compound & space group & system & method & result & observed \\
\hline
Ag2SbAlSe4 & I-4 & - & PET-OMat-S (machine-learned potential) & volume 28.4 Å^3/atom & - \\
AgBaSeF & P4/nmm & +3% strain applied along the [100] axis & PBEsol & softest optical mode frequency at q = 0 (negative if unstable) 48.59 cm^-1 & - \\
HgCdS2 & P3m1 & - & PBEsol & volume 25.0 Å^3/atom & - \\
HgBeGe2As4 & I-42m & - & r2SCAN & D_calc 6.083 g/cc; mean nearest-neighbour (NN) spacing 2.345 angstrom; cell parameter a 5.646 angstrom; unit-cell parameter c 11.21 angstrom; mean distance d_avg of the 4 nearest atoms from the Hg site 2.586 angstrom & - \\
ZnAgAuZr & Imm2 & - & r2SCAN & cell parameter a 4.634 angstrom; unit-cell parameter b 4.635 angstrom; unit-cell parameter c 6.570 angstrom; D_calc 10.86 g/cc; mean nearest-neighbour (NN) spacing 2.840 angstrom; avg. distance from Zr to its 8 NNs 2.840 angstrom & - \\
wurtzite-kesterite copper zinc silicon sulfide & - & -1.2% isotropic strain within the (100) plane & HSE06 & computed bandgap energy 3.09 eV & unstrained Cu2ZnSiS4 (wurtz-stannite, Pmn21): band gap 2.97 eV (300 K, indirect) \\
cesium lead bromide & I4/mcm & - & PBEsol & one-third of the trace of the high-frequency dielectric tensor 4.649; static refractive index n(0) averaged over directions 2.156 & - \\
hexagonal cadmium sulfide & - & +1.5% [1-100] uniaxial strain, lateral dimensions fixed & r2SCAN & energy difference ΔE with respect to the unstrained lattice 1.146 meV atom⁻¹; uniaxial stress (tension positive) 1.260 GPa & - \\